Simulation summary

RPBE//rev-vdW-DF2 predicts that the reaction Ru(cymene)(chd)* → Ru(cymene)* + chd* on Ru(0001) precovered with 5.0 H per nm² (1.59 nm² cell, chd: 1,3-cyclohexadiene, cymene: p-cymene) (remark: the search may have missed a lower arrangement of the layer; the path may rise further; only an estimate, as no saddle converged; the reactant is unbound in this method, so this means little) has an activation barrier from the adsorbed reactant of 1.03 eV.
rev-vdW-DF2 gives *W(OH)Cl4 → *WOCl4 + *H on t-WSi2(112) (tetragonal phase, Si-terminated) (remark: this method missed its lab check; the surface itself rearranges; only an estimate, as no saddle converged) an activation barrier from the adsorbed reactant of 0.84 eV.
r²SCAN+rVV10//rev-vdW-DF2 predicts that the reaction CH3OH* → CH3O* + H* on Mo(111) (remark: the same calculation in rev-vdW-DF2 missed its lab check) has an activation barrier from the adsorbed reactant of 0.49 eV and an energy of the transition state relative to the gas-phase reactant of -0.54 eV.
r²SCAN+rVV10//rev-vdW-DF2 gives the reaction CHCN* → CH* + CN* on Si-terminated NiSi2(111) (remark: the same calculation in rev-vdW-DF2 missed its lab check) an activation barrier from the adsorbed reactant of 1.98 eV.